Computed values

2H-MoS2 (P63/mmc) with Te on 6.25% of the S sites (2.3×10²¹ cm⁻³), bulk layered crystal, periodic array of neutral dopants, at the undoped r2SCAN+rVV10 lattice, no spin-orbit coupling
functional: TASK on r²SCAN+rVV10 geometries
remark: not checked against measurements
number of free carriers per dopant atom in the host bands: 0.00

P63mc GaN containing 1.2×10²¹ cm⁻³ of P_N substitutional defects (2.78% of N sites), periodic charge-neutral doping, pristine r2SCAN lattice constants, SOC not included
functional: LAK on r²SCAN geometries
remark: not checked against measurements
number of free carriers per dopant atom in the host bands: 0.00

InAlP2 (P-4m2) with Sn on 6.25% of the Al sites (6.8×10²⁰ cm⁻³), ordered alloy, periodic array of neutral dopants, at the undoped r2SCAN lattice, no spin-orbit coupling
functional: HSE06 on r²SCAN geometries
remark: not checked against measurements; one dopant per cell can't show mixed charge states
number of free carriers per dopant atom in the host bands: 0.00